Computed values

Y2H2S in P-3m1, No. 164 by r²SCAN -> plasma frequency 3.53 eV, rms Fermi velocity 7.21 ×10⁵ m/s, resistivity times mean free path 28.9 ×10⁻¹⁶ Ω m², lowest plasma frequency 3.28 eV, highest plasma frequency 3.99 eV, resistivity times mean free path along best axis 24.5 ×10⁻¹⁶ Ω m²
Sr3ZnIn2 in Cmmm, No. 65 by r²SCAN -> plasma frequency 4.78 eV, rms Fermi velocity 6.94 ×10⁵ m/s, resistivity times mean free path 16.0 ×10⁻¹⁶ Ω m², lowest plasma frequency 4.56 eV, highest plasma frequency 5.06 eV, resistivity times mean free path along best axis 14.2 ×10⁻¹⁶ Ω m²